Computed values

Sr2VNbO6 in C2/m, #12, Ba-for-Sr substitution, on 1 of 6 sublattice sites by r2SCAN => density of states within about 0.4 eV of the Fermi energy 0.195 states/eV per atom, spin polarization near EF 95.82 %, net spin magnetization integrated over the cell 6 μB, largest on-site spin moment 1.504 μB
Y3Fe2B2N3(1 0 0) in I4/mmm, #139, slab thickness = 6.8 Å by r2SCAN => net magnetic moment μ 0.35 Bohr magnetons per atom
SiP in R3m, #160, 2D sheet, layer count 1 by PBEsol+D3(BJ) (remark: doubtful) => electron band mass 0.24 m₀
Y4Ag3Zn in P4/mmm, #123 by PET-OMat-S (machine-learned potential) => E_form -0.36 eV per atom
TaNb6C3N4 in Cm, #8, neutral B interstitial, 42 atoms/cell by vdW-DF => density of states within about 0.4 eV of the Fermi energy 0.370 states/eV per atom
marrite (AgPbAsS3), (0 0 1) surface, slab thickness = 7.3 Å by HSE06 => theoretical minimum direct energy gap 2.204 eV
La4YSn3 in I4/mcm, (101) surface, 5.6 Å film by HSE06 => WF 3.02 eV
SrVCoP2(1 0 0) in I-4m2, #119, slab thickness = 3.8 Å by PBEsol+SOC => WF 4.18 eV